DFT results

With LDA on r2SCAN+rVV10 geometries, we obtain for a slab model of the orthorhombic Pca21 Hf0.5Zr0.5O2 (100) surface (free-standing, 6 cation layers) (polar c axis, Hf/Zr ordered in alternate planes, 1 × 2 lateral cell, clean slab, 2 substitutional Sm at Hf sites with 1 vacant O site per 51 Å² cell, dopants in the middle of the slab) (remark: not checked against measurements; the doped film is only metastable; includes a rearrangement of a face) a Sm solution energy with bixbyite Sm2O3 as source and monoclinic HfO2 as sink of 0.513 eV per Sm.
Calculations on a slab model of the orthorhombic Pca21 ZrO2 (001) surface (free-standing, 6 cation layers) (polar c axis, 1×2 cell, 2 OH⁻ on the P+ face and 2 H⁺ on the P− face, 2 Sm_Zr + 1 V_O per 53 Å² cell, Sm in the outermost cation layer of the P+ face) with LDA on r2SCAN+rVV10 geometries (remark: not checked against measurements; includes a lasting rearrangement of the host) yield a Sm solution energy with bixbyite Sm2O3 as source and monoclinic ZrO2 as sink of -0.464 eV per Sm.